With DFT-HSE06, we obtain for N on O's site next to a vacancy of O in wurtzite ZnO [P63mc] (charge +2, spin 1/2, about Cs symmetry, nucleus: Zn with 1 N at 1.94 Å and 3 O at 1.98 Å, 1.94 Å from the atom with the most spin) (remark: the isotropic part lacks core polarization) a principal ⁶⁷Zn hyperfine value (smallest in size) of -20.7 MHz, a principal ⁶⁷Zn hyperfine value (middle in size) of -21.0 MHz and a principal ⁶⁷Zn hyperfine value (largest in size) of -27.6 MHz.